Calculated properties

| crystal | symmetry | case | method | remark | result |
|---|---|---|---|---|---|
| yttrium interstitial in amorphous Ta₃N₅ | - | midgap Fermi level | r²SCAN | not checked against measurements; a learned potential made the glass | energetically favoured charge state 3 e |
| cubic Si | Fd-3m, No. 227 | Ta dopant replacing Si at the Frank partial bounding an intrinsic stacking fault, Burgers vector 1/3⟨111⟩, line along ⟨110⟩, fault plane (111), core structure: 5/7 ring, with every atom fourfold, one defect per 15.4 Å of line | HSE06 on r2SCAN geometries | not checked against measurements | stable q (core site, E_F − E_V = E_g/2) 0.00 e; thermodynamically stable defect charge state in bulk, midgap Fermi level 0.00 e; core-site defect level (+1/0) above bulk E_v 0.43 eV; core-site defect level (0/-1) above bulk E_v 0.83 eV; Fermi level above the bulk VBM at which the defect in the bulk changes between charge states +1 and 0 0.36 eV; Fermi level above the bulk VBM at which the defect in the bulk changes between charge states 0 and -1 0.81 eV |
| interstitial Co atom in normal-density a-SiO₂ generated by bond switching | - | midgap Fermi level | PBEsol on r2SCAN geometries | not checked against measurements; the glass is a bond-switching model | energetically favoured charge state 1 e |
| germanium interstitial in amorphous Si₄O₅N₂ | - | midgap Fermi level | r²SCAN | not checked against measurements; a learned potential made the glass; no lower charge was tried | energetically favoured charge state 0.00 e |
| an extra Co atom in amorphous ZrSiO4 | - | Fermi level at mid-gap | r2SCAN+rVV10 on r2SCAN geometries | not checked against measurements; a learned potential made the glass | energetically favoured charge state 2 e |
| InP | F-43m | O on P's site at the In core of the Lomer edge dislocation, Burgers vector 1/2⟨110⟩, line along ⟨110⟩, glide plane (001), core structure: 5/7 ring, one defect per 16.7 Å of line | HSE06 on r2SCAN geometries | not checked against measurements; the crystal between the cell's cores is strongly sheared | stable q (core site, E_F − E_V = E_g/2) 1 e; thermodynamically stable defect charge state in bulk, midgap Fermi level 1 e; Fermi level above the bulk VBM at which the defect in the bulk changes between charge states +1 and 0 1.14 eV |
| an extra Ti atom in organosilicate glass (SiCOH) with CH2 as a quarter of its bridges | - | Fermi level at mid-gap | HSE06 on r2SCAN geometries | not checked against measurements; the glass is a bond-switching model | energetically favoured charge state 1 e |
| Pd interstitial in hydrogenated amorphous silicon carbonitride (a-SiCN:H, 39 at.% H) | - | midgap Fermi level | r2SCAN+rVV10 on r2SCAN geometries | not checked against measurements; the glass is a bond-switching model | energetically favoured charge state 0.00 e |